Calculated properties

CuHg₂GaTe₃S in Cm, +2.4% biaxial strain in the (001) plane | PBEsol | strain-induced change in total energy 5.048 meV atom⁻¹ | ⟨σ_∥⟩ (tension positive) 1.177 GPa
Nb₃Co₄Zn in R-3m | r2SCAN | minimum optical phonon frequency ω_min at the Γ point (imaginary modes negative) 123.5 cm^-1
Pt₅Pb in Cmmm | HSE12s | average volume per atom 16.3 Å³ per atom
GeC₂N₄ in Pn-3m, on the lattice of SiC2N4 | LDA | calculated bandgap energy 4.34 eV
ScV₅ in Cmmm, on the lattice of ScMo5 | HSE03+SOC | calculated bandgap energy 0.00 eV
ZnTaN₂ in P4/mmm | PET-OMat-S (machine-learned potential) (remark: without LO-TO splitting) | top zone-centre optical mode 495 cm^-1
Au2In2SnSb in R3m | PBEsol | electrical resistivity at 300 K 19.1 μΩ-cm
TiAgIn in P6₃/mmc | r2SCAN | crystallographic density D_x 8.051 g cm⁻³ | average nearest-neighbor distance 2.782 angstrom | lattice constant a 4.674 angstrom | length of lattice vector c 5.900 angstrom | mean Ag-site bond distance (CN = 11) 2.950 angstrom
Cd₃Zn₂Te₅ in R3m | PBEsol | harmonic mean of the directional hole effective masses 0.167 mₑ | arithmetic mean of the Voigt and Reuss shear moduli 16.79 GPa | Hill-averaged Young's modulus 44.67 GPa | elastic modulus C11 68.70 GPa | elastic modulus C12 31.38 GPa
AlHf₄N₄ in I4/m, at 4 GPa | r2SCAN | minimum optical phonon frequency ω_min at the Γ point (imaginary modes negative) 114.9 cm^-1
In₂GaNSb₂ in P3m1, +1.5% biaxial strain in the (11-20) plane | HSE06 | calculated bandgap energy 0.00 eV
YLi₄Ag in F-43m | PBEsol | enthalpy of formation 0.01 eV/atom